DFT results

- Al(iPr-amd)(CH3) adsorbed on Cu(111), iPr-amd: N,N'-diisopropylacetamidinate: r2SCAN+rVV10//rev-vdW-DF2 (remark: the same calculation in rev-vdW-DF2 missed its lab check) formation energy (against Al(s), CH4(g), NH3(g) and H2(g)) 5.48 eV
- C adsorbed on free-standing single-layer 2H-WS2: DFT-HSE06 (remark: the same atoms are lower as another defect; such sites, shapes and spins missed their lab check) net spin moment (charge +2) 0.0 μB, distance from the C atom to its nearest neighbour, S (charge +2) 1.81 Å, height of the C atom above the sheet's outer atomic plane (charge +2) 0.31 Å, Bader charge of the C atom (charge +2) -0.58 e, net spin moment (charge +1) 1 μB, distance from the C atom to its nearest neighbour, S (charge +1) 1.61 Å
- amorphous SiO2 bearing 4.1 OH groups per square nanometer, C atom (in a molecule with no bond to the surface; bonded to 3 H and O) of intact adsorbed SiMe3(OMe), coverage 0.69 per nm²: HSE06 ΔSCF on r2SCAN+rVV10 geometries (remark: its lab check passed, but had no case like this; one small patch, and a learned potential made the glass; the surface is metastable, as it has a lower form) core-level C 1s binding energy (from the vacuum level of the adsorbate-free surface, calibrated to one measured line) 291.75 eV
- amorphous InGaZnO4 with a low mass density of 5.24 g cm⁻³, In atom (with a share of the trapped electrons; neighbours O at 2.03, 2.14, 2.29 and 2.37 Å; nearest metal In at 2.76 Å; 2.09 Å from the defect) at an O vacancy (charge 0; the missing O was bonded to 2 In and 2 Zn; nearest metals In at 2.1 Å, In at 2.1 Å, Zn at 2.5 Å, Zn at 2.6 Å and Ga at 3.7 Å): HSE06 ΔSCF on r2SCAN geometries (remark: not checked against measurements; a learned potential made the glass; includes a lasting rearrangement of the glass) core-level In 3d binding-energy shift (relative to its element's mean in the defect-free film) 0.30 eV